DFT results

According to DFT-r2SCAN, a Zn atom (bonded to 4 O; 3.93 Å from the defect) at an O vacancy (charge 0; the missing O was bonded to 1 In and 3 Zn; nearest metals In at 1.5 Å, Zn at 2.0 Å, Zn at 2.1 Å, Zn at 2.2 Å and Ga at 3.9 Å) in am-InGaZnO4 (remark: not checked against measurements; a learned potential made the glass; with the core hole its sign may differ) has an initial-state Zn 1s binding energy relative to the average for zinc in the defect-free film of 0.14 eV and an initial-state contribution to the Zn 1s binding energy shift, referenced to the same atom with no defect present of 0.33 eV. At the DFT-r2SCAN level, a Zn atom (bonded to 4 O; 2.79 Å from the defect) at interstitial H (charge -1; as a hydroxyl; nearest metals In at 2.4 Å, In at 2.5 Å, Ga at 2.6 Å, Zn at 2.7 Å and Zn at 2.8 Å) in amorphous oxide with a metal composition of In:Ga:Zn = 3:1:2 (remark: not checked against measurements; a learned potential made the glass; metals trap two of the electrons, and in HSE06 such forms are almost never as stable as charge +1; without the cell's charged background, about 0.2 eV higher per unit of positive charge; with the core hole its sign may differ) shows an initial-state Zn 1s binding energy relative to the average for zinc in the defect-free film of 0.61 eV and an initial-state contribution to the Zn 1s binding energy shift, referenced to the same atom with no defect present of 0.67 eV.